Computed values

LiLa2FeO6 (R-3), Sc substituting for La, 1 in 8 | r2SCAN (remark: not the ground state) | total spin moment per cell 12 Bohr magnetons | highest spin moment of any atom 2.447 Bohr magnetons